DFT results

reaction of HF with Zr(OH)₃(OZrF₃) in water to give ZrF₄ and Zr(OH)₄, 1 molar in pure water, molecules treated as undissociated, explicit solvent omitted by r2SCAN-D4/SMD//B3LYP-D4 (remark: checked against only a few measurements; the continuum hydrates HF too weakly) => Gibbs free energy of reaction at 25 °C -33.6 kJ mol⁻¹
AlMe3 adsorbed on 4H-SiC(0001), with one H on each top Si atom, intact molecule, surface coverage 1.02 nm^-2 by ωB97M-V//r2SCAN+rVV10 (remark: not checked against measurements; counts from the monomer, though the vapour can be largely dimers) => adsorption energy E_ads (negative = exothermic) -0.45 eV
AlCl3 adsorbed on α-quartz SiO2(0001) with 9.7 geminal silanols per nm², coverage 0.70 per nm², intact by HSE06-D3//r2SCAN+rVV10 (remark: the same calculation in r2SCAN+rVV10 missed its lab check; counts from the monomer, though the vapour can be largely dimers) => adsorption energy E_ads (negative = exothermic) -1.68 eV
amorphous 5:1:6 indium-gallium-zinc oxide, O atom (bonded to 1 In and 3 Zn; to 3 Zn without the defect; 3.23 Å from the defect) at interstitial H (charge -1; as a hydroxyl; nearest metals Zn at 2.3 Å, Zn at 2.4 Å, Zn at 2.8 Å, Zn at 2.8 Å and In at 2.8 Å) by LAK on r2SCAN geometries (remark: such values missed their lab check; a learned potential made the glass; it may ionize in a larger cell; metals trap two of the electrons, and in HSE06 such forms are almost never as stable as charge +1; includes a lasting rearrangement of the glass) => oxygen-17 quadrupolar coupling C_Q -1.87 MHz